DD-PBE0 run on LaAuS₂ [#12] finished: calculated E_g = 2.68 eV
r2SCAN run on cadmium gallium selenide (CdGa₂Se₄) [#111], lattice parameters set to ZnGa₂Se₄ values finished: calculated E_g = 1.70 eV [measured: unstrained CdGa2Se4 (defect chalcopyrite, I-4): band gap 2.43 eV (298 K)]
optB88-vdW run on Ca₂ZnPtN [#123] finished: calculated E_g = 0.00 eV
HSE12s+SOC run on Y₂In₂S [#166], +2% biaxial strain parallel to (0001), zero out-of-plane strain finished: calculated E_g = 0.00 eV
HSE06 run on NbTiSi [#139], lattice parameters set to ZrTiSi values finished: calculated E_g = 0.00 eV
r2SCAN run on Au2AgNiIn2 [C2], +2% biaxial strain in the (010) plane finished: calculated E_g = 0.00 eV
optB88-vdW run on CaYRh₂ [#65] finished: calculated E_g = 0.00 eV
HSE06 run on PtCu₃ [#65], lattice parameters set to PtPd₃ values finished: calculated E_g = 0.00 eV [measured: unstrained PtCu3 (disordered fcc (A1), Fm-3m): band gap 0 eV (metallic, no gap)]
HSE06 run on L12 AuAg₃ [#221] finished: calculated E_g = 0.00 eV
mTASK run on CsMg4P2As [P4/mmm] finished: calculated E_g = 2.56 eV
Hartree-Fock+SOC run on LiRhF4 [Cmmm], +2.4% uniaxial strain along [010], other dimensions held finished: calculated E_g = 15.76 eV
HSEsol run on Rh5CuAl4 [P4/mmm] finished: calculated E_g = 0.00 eV
HSE06 run on V₂Al [#63], +2% equibiaxial strain in (010) finished: calculated E_g = 0.00 eV
HISS run on HfNi₂Si₂ [#139] finished: calculated E_g = 0.00 eV
r²SCAN+rVV10 run on Zr₃ZnPtNiAl₃ [#174] finished: calculated E_g = 0.00 eV
HSE06 run on La3YB4S12 [Pm] finished: calculated E_g = 2.57 eV
LDA run on LaCo₂SiGe [#107] finished: calculated E_g = 0.00 eV
HSE06 run on stannite-type Cu₂HgSnTe₄ finished: calculated E_g = 0.37 eV
DD-r²SCANH run on CaOF [#12] finished: calculated E_g = 8.08 eV
GW (G₀W₀@PBEsol) run on LaBiO4 [C2/c] finished: calculated E_g = 2.47 eV
HSE12 run on V2MoO8 [Cmm2], -2.25% uniaxial strain along [010] finished: calculated E_g = 2.77 eV
HSE06 run on BaRh [#194] finished: calculated E_g = 0.00 eV
LDA run on Ga₂NAs [#156] finished: calculated E_g = 0.00 eV
HSE06 run on ZrNbSi₂Sb₂ [#99] finished: calculated E_g = 0.00 eV
M06 run on Ca2ZrO4 [Pbam] finished: calculated E_g = 6.16 eV
LDA run on LuTiSn [#129] finished: calculated E_g = 0.00 eV
PBEsol run on Rh₃Cd [#194] finished: calculated E_g = 0.00 eV
rev-vdW-DF2 run on Al6NP5 [P3m1] finished: calculated E_g = 0.73 eV
PBEsol run on BaSrCdAs₂ [#36] finished: calculated E_g = 0.58 eV
PBEsol run on ScZn₂Ge [#123] finished: calculated E_g = 0.00 eV
BEEF-vdW run on TaNO [#109], +1.5% equibiaxial strain in (001) finished: calculated E_g = 1.58 eV [measured: unstrained TaNO (P21/c): band gap 2.5 eV (approximate value)]
HSE03 run on Sr₂AgAs [#225] finished: calculated E_g = 0.19 eV